DFT results

Al_Pt in the outermost atomic layer of Pt(111) by RPBE on rescaled rev-vdW-DF2 geometries (remark: the same calculation in rev-vdW-DF2 missed its lab check on pure metals) -> substitutional energy of Al at the Pt site (μ_Al and μ_Pt from the pure solids) -2.38 eV, energy of segregation from the corresponding site 4.6 Å deep to this site (negative if favorable) 0.48 eV
amorphous HfO2 with 6.7 OH per nm², benzotriazole adsorbed, 1.19 nm² cell by transition-state theory on HSE06-D3(BJ)//r²SCAN+rVV10 (remark: not checked against measurements; one patch of a glass that a learned potential made) -> Arrhenius activation energy for molecular desorption (250 °C) 1.60 eV, 150 °C rate constant for desorption as the intact molecule, as log10(k/s⁻¹) -0.6, 250 °C rate constant for desorption as the intact molecule, as log10(k/s⁻¹) 3.1, 350 °C rate constant for desorption as the intact molecule, as log10(k/s⁻¹) 5.5, 450 °C rate constant for desorption as the intact molecule, as log10(k/s⁻¹) 7.3